Computed values

orthorhombic BGa3In2N6 in Pmm2, orthorhombic; DFT (r2SCAN); min. optical phonon freq. at Γ (imag. as negative) -306.4 cm-1
tetragonal Ge3OsY in I4mm, tetragonal; PET-OMat-S (machine-learned potential); min. optical phonon freq. at Γ (imag. as negative) 81.23 cm-1